First-principles data

DFT-r2SCAN gives Sc$_{4}$CoTe (space group P2$_{1}$/m) an electric field gradient V$_{zz}$ at Co of -7.28 ×10²¹ V/m², a quadrupole asymmetry parameter for cobalt of 0.55, a Co quadrupolar coupling constant C$_{Q}$ (absolute value) of 74.0 MHz, a highest-frequency Co NQR line of 15.4 MHz, an electric field gradient V$_{zz}$ at Te of -1.83 ×10²¹ V/m² and a quadrupole asymmetry parameter for tellurium of 0.69.
r2SCAN+rVV10 predicts that Ag$_{4}$IBr$_{3}$ (space group Pmn2$_{1}$) has an electric field gradient V$_{zz}$ at I of 2.17 ×10²¹ V/m², a quadrupole asymmetry parameter for iodine of 0.37, an I quadrupolar coupling constant C$_{Q}$ (absolute value) of 36.1 MHz and a highest-frequency I NQR line of 10.5 MHz.
DFT-r2SCAN predicts that MgVGe (space group P4/nmm) has an electric field gradient V$_{zz}$ at Mg of -1.48 ×10²¹ V/m², a quadrupole asymmetry parameter for magnesium of 0.06, a Mg quadrupolar coupling constant C$_{Q}$ (absolute value) of 7.13 MHz, a highest-frequency Mg NQR line of 2.14 MHz, an electric field gradient V$_{zz}$ at V of -2.44 ×10²¹ V/m² and a quadrupole asymmetry parameter for vanadium of 0.22.
r2SCAN+rVV10 gives CdGa$_{4}$Bi$_{4}$S (space group R3m) an electric field gradient V$_{zz}$ at Cd of -3.35 ×10²¹ V/m², a quadrupole asymmetry parameter for cadmium of 0.00, an electric field gradient V$_{zz}$ at S of 2.20 ×10²¹ V/m², a quadrupole asymmetry parameter for sulfur of 0.00, a S quadrupolar coupling constant C$_{Q}$ (absolute value) of 3.69 MHz and a highest-frequency S NQR line of 1.84 MHz.
DFT-r2SCAN predicts that Zr$_{4}$ZnGaN$_{2}$ (space group P$\bar{6}$m2) has an electric field gradient V$_{zz}$ at Zn of -11.0 ×10²¹ V/m², a quadrupole asymmetry parameter for zinc of 0.00, a Zn quadrupolar coupling constant C$_{Q}$ (absolute value) of 32.3 MHz, a highest-frequency Zn NQR line of 9.69 MHz, an electric field gradient V$_{zz}$ at Ga of -16.4 ×10²¹ V/m² and a quadrupole asymmetry parameter for gallium of 0.00.
DFT-r2SCAN predicts that Mg2Sb (space group C2/m) has an electric field gradient V$_{zz}$ at Sb of -4.17 ×10²¹ V/m², a quadrupole asymmetry parameter for antimony of 0.79, a Sb quadrupolar coupling constant C$_{Q}$ (absolute value) of 54.7 MHz and a highest-frequency Sb NQR line of 15.0 MHz.
DFT-r2SCAN predicts that triiron silicide (Fe$_{3}$Si) (space group Pm$\bar{3}$n) has an electric field gradient V$_{zz}$ at Fe of -6.49 ×10²¹ V/m², a quadrupole asymmetry parameter for iron of 0.00 and an electric field gradient V$_{zz}$ at Si of 0.00 ×10²¹ V/m².
r2SCAN+U predicts that LiAg$_{2}$PuO$_{4}$ (space group P2/m) has an electric field gradient V$_{zz}$ at Li of -0.182 ×10²¹ V/m², a quadrupole asymmetry parameter for lithium of 0.57, a Li quadrupolar coupling constant C$_{Q}$ (absolute value) of 0.176 MHz and a highest-frequency Li NQR line of 0.093 MHz.
r2SCAN+rVV10 predicts that RbTlSiTeSe$_{2}$ (space group C2/m) has an electric field gradient V$_{zz}$ at Si of -2.12 ×10²¹ V/m², a quadrupole asymmetry parameter for silicon of 0.99, an electric field gradient V$_{zz}$ at Te of -44.3 ×10²¹ V/m² and a quadrupole asymmetry parameter for tellurium of 0.68.
DFT-r2SCAN gives La3Pd2Au (space group R-3c) an electric field gradient V$_{zz}$ at La of -4.49 ×10²¹ V/m², a quadrupole asymmetry parameter for lanthanum of 0.87, a La quadrupolar coupling constant C$_{Q}$ (absolute value) of 22.4 MHz, a highest-frequency La NQR line of 4.41 MHz, an electric field gradient V$_{zz}$ at Pd of -8.21 ×10²¹ V/m² and a quadrupole asymmetry parameter for palladium of 0.00.
DFT-r2SCAN gives Mn$_{2}$TiSe$_{4}$ (space group Cm) an electric field gradient V$_{zz}$ at Ti of -1.61 ×10²¹ V/m², a quadrupole asymmetry parameter for titanium of 0.59, a Ti quadrupolar coupling constant C$_{Q}$ (absolute value) of 9.61 MHz and a highest-frequency Ti NQR line of 1.98 MHz.
r2SCAN+rVV10 predicts that ScTeSe (space group Cmcm) has an electric field gradient V$_{zz}$ at Se of 2.88 ×10²¹ V/m² and a quadrupole asymmetry parameter for selenium of 0.13.
DFT-r2SCAN predicts that LaMnRuSi$_{2}$ (space group I$\bar{4}$m2) has an electric field gradient V$_{zz}$ at Si of 2.92 ×10²¹ V/m² and a quadrupole asymmetry parameter for silicon of 0.09.
DFT-r2SCAN gives Sc2Ru3Al (space group P63/mmc) an electric field gradient V$_{zz}$ at Sc of 0.09 ×10²¹ V/m², a quadrupole asymmetry parameter for scandium of 0.00, a Sc quadrupolar coupling constant C$_{Q}$ (absolute value) of 0.498 MHz, a highest-frequency Sc NQR line of 0.107 MHz, an electric field gradient V$_{zz}$ at Ru of -6.59 ×10²¹ V/m² and a quadrupole asymmetry parameter for ruthenium of 0.78.
DFT-r2SCAN predicts that K$_{2}$TlAgF$_{6}$ (space group P2$_{1}$/c) has an electric field gradient V$_{zz}$ at K of -1.17 ×10²¹ V/m², a quadrupole asymmetry parameter for potassium of 0.53, a K quadrupolar coupling constant C$_{Q}$ (absolute value) of 1.70 MHz, a highest-frequency K NQR line of 0.888 MHz, an electric field gradient V$_{zz}$ at Tl of 2.22 ×10²¹ V/m² and a quadrupole asymmetry parameter for thallium of 0.53.
DFT-r2SCAN predicts that LaCu$_{2}$Si (space group R$\bar{3}$m) has an electric field gradient V$_{zz}$ at La of -9.93 ×10²¹ V/m², a quadrupole asymmetry parameter for lanthanum of 0.00, a La quadrupolar coupling constant C$_{Q}$ (absolute value) of 49.4 MHz, a highest-frequency La NQR line of 10.6 MHz, an electric field gradient V$_{zz}$ at Cu of 4.53 ×10²¹ V/m² and a quadrupole asymmetry parameter for copper of 0.00.